Calculated properties

orthorhombic TlScO2 (#46) was studied in HSE06, where its calculated band gap equals 3.60 eV.
monoclinic Ru6Cu2IrCo6 (#8) (uniaxial strain ε = +1.6% along [001]) was studied in HISS (remark: not the ground state), where its calculated band gap equals 0.00 eV.
Within DD-RSH-CAM, triclinic AlPS2Se2 (#1) is found to have a calculated band gap of 3.33 eV.
tetragonal B2PSb (#122) was studied in Hartree-Fock, where its calculated band gap equals 6.94 eV.
cubic TiMo4In (#216) (at the lattice parameters of TiFe4In) was studied in MS-B86bl, where its calculated band gap equals 0.00 eV.
In experiments on HgO (Pnma), the band gap is 2.2 eV. trigonal HgO (#154) was studied in QSGW, where its calculated band gap equals 2.77 eV.
monoclinic VZnCd2Pb3 (#12) was studied in r2SCAN (remark: not the ground state), where its calculated band gap equals 0.00 eV.
hexagonal CaAgAs (#187) was studied in HSE06, where its calculated band gap equals 0.00 eV.
Within HISS, CuAg4Zn4 (I4/mmm) is found to have a calculated band gap of 0.00 eV.
BeZnSnGeP4 (Aem2) was studied in PBEsol+D3, where its calculated band gap equals 0.46 eV.
orthorhombic C2H2N2O (#62) (under 1 GPa pressure) was studied in rVV10 (remark: doubtful: it relaxed to a cell whose proportions differ from the given one's by over 8%), where its calculated band gap equals 3.57 eV.
monoclinic FeAuSb4 (#10) was studied in SCAN, where its calculated band gap equals 0.00 eV.
Li2HgSiS2Se2 (Ama2) was studied in TASK, where its calculated band gap equals 2.28 eV.
Within HSE06, tetragonal Ba4Mg3Zn (#123) (+2.4% (001) biaxial strain) is found to have a calculated band gap of 0.00 eV.
Within r2SCAN, trigonal NaTlHg2Sb2 (#164) is found to have a calculated band gap of 0.00 eV.
CoPdB2 (P21/c) (+2% uniaxial strain along [010], other dimensions held) was studied in r2SCAN, where its calculated band gap equals 0.00 eV.
Within evGW0@r2SCAN, CaGe4O9 (C2) (+0.5% biaxial strain in the (010) plane) is found to have a calculated band gap of 6.01 eV.
orthorhombic ZrTa2NiSi4 (#25) (under 3 GPa pressure) was studied in HSE12s, where its calculated band gap equals 0.00 eV.
Within HSE06, monoclinic In3Ga4AlAs8 (#6) ((010) in-plane biaxial strain of +2%, no out-of-plane cell relaxation) is found to have a calculated band gap of 0.40 eV.
Within PBE0, tetragonal LaScOSe2 (#129) (at the lattice parameters of LaInOSe2) is found to have a calculated band gap of 1.75 eV.
Within rev-vdW-DF2, monoclinic ReMo2PtSe8 (#10) is found to have a calculated band gap of 0.00 eV.
trigonal Co2Al2Si (#164) was studied in LDA, where its calculated band gap equals 0.00 eV.
Within LDA, orthorhombic Mo2Co3Al (#65) is found to have a calculated band gap of 0.00 eV.
Within HSE06, orthorhombic MgZnTe2 (#31) (uniaxial strain ε = +1% along [100]) is found to have a calculated band gap of 2.57 eV.